B2GP-PLYP-D3(BJ)//ωB97X-D3(BJ) predicts that cleavage of the MoF5–H bond in gas-phase MoHF5 (remark: not checked against measurements) has a dissociation energy at 0 K of 1.09 eV.

CCSD(T)//ωB97X-D3(BJ) gives cleavage of the GeH2GeH–H bond in gas-phase Ge2H4 (parent molecule: digermene) (remark: not checked against measurements) a dissociation energy at 0 K of 2.99 eV.

r²SCAN-D4//ωB97X-D3(BJ) gives the gas-phase dissociation SnOCl → SnCl + O (remark: not checked against measurements) a dissociation energy at 0 K of 3.57 eV.

PBE0-D3(BJ)//ωB97X-D3(BJ) predicts that the gas-phase dissociation InCl2(dmae) → InCl(dmae) + Cl (dmae: 2-dimethylaminoethoxo) (remark: not checked against measurements) has a dissociation energy at 0 K of 3.98 eV.

B2GP-PLYP-D3(BJ)//ωB97X-D3(BJ) gives the gas-phase dissociation ZrEtCl2 → ZrCl2 + C2H5 (remark: not checked against measurements) a dissociation energy at 0 K of 2.98 eV.

r²SCAN-D4//ωB97X-D3(BJ) predicts that cleavage of the SiBr2–O bond in gas-phase SiOBr2 (remark: not checked against measurements) has a dissociation energy at 0 K of 5.60 eV.

ωB97M-V//ωB97X-D3(BJ) predicts that the gas-phase dissociation BMe(PH3) → B(PH3) + CH3 (remark: not checked against measurements; a ground state's spin is unsure) has a dissociation energy at 0 K of 3.67 eV.

CCSD(T)//ωB97X-D3(BJ) gives the gas-phase dissociation SeHBr → SeBr + H (remark: not checked against measurements) a dissociation energy at 0 K of 2.99 eV.

B2GP-PLYP-D3(BJ)//ωB97X-D3(BJ) gives cleavage of the AuF2–F bond in gas-phase AuF3 (remark: not checked against measurements; an electronic state is unsure) a dissociation energy at 0 K of 1.75 eV.

CCSD(T)//ωB97X-D3(BJ) predicts that cleavage of the OsCl3–O bond in gas-phase OsOCl3 (remark: not checked against measurements; some of this molecule's thresholds have a large triples correction) has a dissociation energy at 0 K of 5.15 eV.

PBE0-D3(BJ)//ωB97X-D3(BJ) gives the gas-phase dissociation TiCl2(OtBu) → TiCl2 + OtBu (remark: not checked against measurements) a dissociation energy at 0 K of 4.57 eV.

CCSD(T)//ωB97X-D3(BJ) gives the gas-phase dissociation C2H5F → C2H5 + F (parent molecule: fluoroethane) (remark: not checked against measurements) a dissociation energy at 0 K of 4.79 eV.

B2GP-PLYP-D3(BJ)//ωB97X-D3(BJ) predicts that the gas-phase dissociation Fe(CO)3(NCMe) → Fe(CO)2(NCMe) + CO (NCMe: acetonitrile) (remark: not checked against measurements; spin-contaminated; a ground state's spin is unsure; an electronic state is unsure) has a dissociation energy at 0 K of 1.98 eV.

PBE0-D3(BJ)//ωB97X-D3(BJ) predicts that cleavage of the CFCl–H bond in gas-phase CHFCl (remark: not checked against measurements) has a dissociation energy at 0 K of 3.38 eV.

PBE0-D3(BJ)//ωB97X-D3(BJ) gives the gas-phase dissociation InMeF(dmp) → InMeF + dmp (dmp: 3-dimethylaminopropyl) (remark: not checked against measurements) a dissociation energy at 0 K of 3.17 eV.

PBE0-D3(BJ)//ωB97X-D3(BJ) gives the gas-phase dissociation CH2FCHF → CHF=CHF + H (parent molecule: 1,2-difluoroethyl radical) (remark: not checked against measurements) a dissociation energy at 0 K of 1.70 eV.

r²SCAN-D4//ωB97X-D3(BJ) gives the gas-phase dissociation AuMe(PF3) → Au(PF3) + CH3 (remark: not checked against measurements) a dissociation energy at 0 K of 3.16 eV.

CCSD(T)//ωB97X-D3(BJ) gives the unimolecular gas-phase decomposition of NiF(OH) to NiF + OH (remark: not checked against measurements) a dissociation energy at 0 K of 4.23 eV.

CCSD(T)//ωB97X-D3(BJ) predicts that the gas-phase dissociation SiOCl(OH) → SiCl(OH) + O (remark: not checked against measurements) has a dissociation energy at 0 K of 5.54 eV.

r²SCAN-D4//ωB97X-D3(BJ) gives cleavage of the SiF2Br–H bond in gas-phase SiHF2Br (remark: not checked against measurements) a dissociation energy at 0 K of 3.85 eV.

r²SCAN-D4//ωB97X-D3(BJ) gives cleavage of the BeCl–Cl bond in gas-phase BeCl2 (remark: not checked against measurements) a dissociation energy at 0 K of 5.44 eV.

PBE0-D3(BJ)//ωB97X-D3(BJ) predicts that cleavage of the GaI–I bond in gas-phase GaI2 (remark: not checked against measurements) has a dissociation energy at 0 K of 1.20 eV.

ωB97M-V//ωB97X-D3(BJ) gives the gas-phase dissociation ZrCl4(NMe3) → ZrCl3(NMe3) + Cl (remark: not checked against measurements) a dissociation energy at 0 K of 4.65 eV.

r²SCAN-D4//ωB97X-D3(BJ) gives the gas-phase dissociation Rh(hfac)(CO)2 → Rh(CO)2 + hfac (hfac: hexafluoroacetylacetonato) (remark: not checked against measurements) a dissociation energy at 0 K of 4.49 eV.

r²SCAN-D4//ωB97X-D3(BJ) gives the gas-phase dissociation IrBr(CO)2 → Ir(CO)2 + Br (remark: not checked against measurements; includes a large, rough spin-orbit shift) a dissociation energy at 0 K of 3.66 eV.

CCSD(T)//ωB97X-D3(BJ) gives the gas-phase dissociation SiH2Me2 → SiHMe2 + H (remark: not checked against measurements) a dissociation energy at 0 K of 3.98 eV.

CCSD(T)//ωB97X-D3(BJ) predicts that the gas-phase dissociation SiMe3I → SiMe3 + I (remark: not checked against measurements) has a dissociation energy at 0 K of 3.47 eV.

CCSD(T)//ωB97X-D3(BJ) predicts that cleavage of the C2F2–F bond in gas-phase C2F3 (parent molecule: trifluorovinyl radical) (remark: not checked against measurements) has a dissociation energy at 0 K of 3.12 eV.

CCSD(T)//ωB97X-D3(BJ) predicts that cleavage of the NI–I bond in gas-phase NI2 (remark: not checked against measurements) has a dissociation energy at 0 K of 1.25 eV.

ωB97M-V//ωB97X-D3(BJ) predicts that the gas-phase dissociation Co(OMe)2 → Co(OMe) + OCH3 (remark: not checked against measurements; unsure, as CCSD(T) disagrees; a ground state's spin is unsure; spin-contaminated) has a dissociation energy at 0 K of 3.78 eV.

PBE0-D3(BJ)//ωB97X-D3(BJ) predicts that the gas-phase dissociation nBuOH → CH3CH2CH2CH2O + H (parent molecule: 1-butanol) (remark: not checked against measurements) has a dissociation energy at 0 K of 4.17 eV.

B2GP-PLYP-D3(BJ)//ωB97X-D3(BJ) gives cleavage of the ZrI–Cl bond in gas-phase ZrClI (remark: not checked against measurements; a ground state's spin is unsure) a dissociation energy at 0 K of 5.38 eV.